| crystal | symmetry | theory | bulk modulus K [GPa] | measured |
|---|---|---|---|---|
| Ni5PtFe2 | Pbam, orthorhombic | EAM (force field) | 177 | - |
| Cd3BeSeTe3 | Cm, monoclinic | PBEsol | 46 | - |
| AgPdV2 | C2/m, monoclinic | PBEsol | 194 | - |
| Pd2CaGeSi | I4mm, tetragonal | PET-OMAD-S (machine-learned potential) | 98 | - |
| Ru6WMoGe8 | R3, rhombohedral | MACE-MPA-0 (machine-learned potential) | 174 | - |
| Al5Rh2Hf | I4/mmm, tetragonal | PET-MAD-S 1.6 (machine-learned potential) | 128 | - |
| SnRhZrLi | F-43m, cubic | PET-OMAD-S (machine-learned potential) | 126 | - |
| Ni6Pt3Cu5 | Cm, monoclinic | PET-OMat-S (machine-learned potential) | 185 | - |
| NpLi2Na2O5 | Cm, monoclinic | r2SCAN | 65 | - |
| PbCsBr3 | Cmcm, orthorhombic | PBEsol | 17 | PbCsBr3 (Pnma): bulk modulus 15.5 GPa |
| In2ZrHf3Mg2 | Fmmm, orthorhombic | PET-OMat-S (machine-learned potential) | 87 | - |
| Sc5CN4 | I4/m, tetragonal | PET-OMAD-S (machine-learned potential) | 192 | - |
| In3Rh3Nb3Li2Na | Imm2, orthorhombic | r2SCAN | 142 | - |
| MoWS2Se2 | C2/m, monoclinic | rVV10 | 52 | - |
| V3Cr5 | P4/mmm | PET-OMat-S (machine-learned potential) | 215 | - |
| CdBeZnHgTe4 | I-4 | PBEsol | 48 | - |
| rutile TiO2 | P42/mnm | rigid-ion Morse (force field) | 227 | bulk modulus 206 GPa (rutile) |
| Bi3Hf2Sb3 | Cm, monoclinic | r2SCAN | 70 | - |
| CoMn3 | Fm-3m, cubic | MEAM (force field) | 156 | - |
| NbHf2Te6 | C2/m, monoclinic | rVV10 | 29 | - |
| GaAgSc | P-6m2, hexagonal | HSE12s | 89 | - |
| pyrochlore iridate Ir2Y2O7 | - | r2SCAN | 218 | - |
| SnAu2SrS4 | I222, orthorhombic | PBEsol | 30 | - |
| GaAlS3 | Cc, monoclinic | SevenNet-0 (machine-learned potential) | 27 | - |
| FeNb6As2 | P-62m, hexagonal | PBEsol | 205 | - |
| Cu2AgMg | I-4m2, tetragonal | MACE-MPA-0 (machine-learned potential) | 85 | - |
| Mo2Co3RhCu2 | C222 | SevenNet-l3i5 (machine-learned potential) | 234 | - |
| Lu2Ge2O7 | C2/m, monoclinic | MACE-MPA-0 (machine-learned potential) | 142 | - |
| Ti8C3N2 | C2/m, monoclinic | PET-MAD-S 1.6 (machine-learned potential) | 172 | - |
| Ga3SiCN3 | Pm, monoclinic | PBEsol | 197 | - |
| AlInSc2C | P4/mmm, tetragonal | SevenNet-l3i5 (machine-learned potential) | 104 | - |
| HfTi3Ni2Si4 | Amm2 | MACE-MPA-0 (machine-learned potential) | 162 | - |